| compound | system | functional | remark | harmonic band position averaged over modes with intensities as weights [cm⁻¹] |
|---|---|---|---|---|
| amorphous SiO2 with 4.1 OH per nm² | band of the O-H stretch of OH bonded to Si (2 modes per cell) at the reacting site before the step O-H* + O-Ru(C5H5)* → (O)2Ru* + CpH (earlier: RuCp2 binds at O-H and loses Cp as CpH), 1.5 nm² cell | rev-vdW-DF2 | such values missed their lab check in r2SCAN+rVV10; one small patch, and a learned potential made the glass | 3710 |
| aminated monoclinic HfO2(001) covered with bridging NH2 (3.8 per nm²) and bridging OH (3.8 per nm²) | band of the wag of NH2 bonded to two Hf (mixed with the twist of NH2 bonded to two Hf; 2 modes per cell) at the reacting site before the step N-H* + MoO2Cl2 → N-MoO2Cl* + HCl, slab model with a cell area of 1.1 nm² | DFT (PBEsol) | such values missed their lab check in r2SCAN+rVV10 | 686 |